Ca2SiSe5 (Cm) | MS-B86bl | theoretical band gap Eg: 0.95 eV
ordered In0.5Al0.5Te (C2/m) | PET-OMAD-S (machine-learned potential) | cell volume per atom: 35.4 Å^3/atom